Computed values

| Formula | System | Theory | Remark | d_min(Au-Au) in the cluster [Å] | Shortest interatomic distance to N in the surface [Å] | net Bader charge of the cluster [e] | Hirshfeld net spin population N↑ − N↓ of the cluster [μB] | Cluster–substrate binding energy excluding the relaxation of the detached cluster (positive = bound) [eV] |
|---|---|---|---|---|---|---|---|---|
| supported cluster of 2 gold atoms on bare β-Si3N4(0001) | most stable isomer lying flat on the surface | r2SCAN+rVV10 | the surface is metastable, as it has a lower form; the flat form isn't level | 2.81 | 2.18 | -0.47 | 0.0 | 4.55 |